With ωB97M-V/SMD//B3LYP-D4 with no outer waters, we obtain for aqueous [TeF2(OH)3]⁻ (distorted square pyramidal, singlet) a Wiberg bond index (WBI) between Te and F of 0.35, a lowest Te–OH Wiberg bond index of 0.59 and a max. WBI(Te–OH) of 0.68.